First-principles data

| Compound | System | Method | Remark | Result |
|---|---|---|---|---|
| free-standing fluorite-type CeO₂ (Fm-3m) nanosheet with (111) faces and 5 cation layers | with 5 adsorbed HF per face in a 51 Å² surface unit cell | r2SCAN+rVV10 | the same calculation in HSE06 missed its lab check; some molecules are loosely bound and turn easily; sensitive to the arrangement of H; the k-mesh can miss a band edge | ionization energy (IE) from the bulk VBM to the mean vacuum level of the two faces 8.04 eV |
| gaseous GaMeI2 | name: diiodo(methyl)gallium | binary-encounter-Bethe (BEB) theory on G0W0 levels//ωB97X-D3(BJ) | not checked against measurements | total electron impact ionisation cross-section at 70 eV 17.0 Å²; total electron impact ionisation cross-section at 100 eV 15.8 Å²; total electron impact ionisation cross-section at 200 eV 11.9 Å²; total electron impact ionisation cross-section at 500 eV 6.87 Å²; total electron impact ionisation cross-section at 1000 eV 4.18 Å² |
| monoclinic zirconium dioxide | C substituting for O (C_O), at the O site with 3 Zr neighbors (average distance 2.09 Å), spin moment 2 μB in the +2 charge state and 1 μB in the +1 charge state, with the +2 charge state in a metastable structure | r2SCAN meta-GGA | one charge is never the lowest (negative U) | ΔQ (+2/+1) 2.04 amu^½ Å; maximum atomic displacement between charge states +2 and +1 0.12 Å |
| TaBr₅(ads) → TaBr₄(ads) + Br(ads) on Al-terminated Al₃Ta(110), C₂H₅-precovered at 5.0 nm⁻² | 1.4 nm² of surface per periodic cell | harmonic transition-state theory on RPBE//rev-vdW-DF2 | the layer rearranges into a higher form than its reference, and a lower one may exist; may be too fast, as any rise to the separated fragments isn't counted; the reactant is unbound in this method, so this means little | lg(k_fwd/s⁻¹) at 200 °C 0.0; lg(k_fwd/s⁻¹) at 300 °C 2.2; lg(k_fwd/s⁻¹) at 400 °C 3.8 |